First-principles data

| Formula | System | Functional | e²qQ/h of ²⁷Al [MHz] | Site spin magnetisation (Voronoi-cell integration) [electrons] |
|---|---|---|---|---|
| aluminium nitride | W-on-Al substitution (W$_\text{Al}$), charge +2, spin 1/2, about Cs symmetry, nucleus: Al with 4 N at 1.86 to 1.95 Å, 3.21 Å from the atom with the most spin, mean of 2 alike | r2SCAN on HSE06 geometries | 7.00 | 0.006 |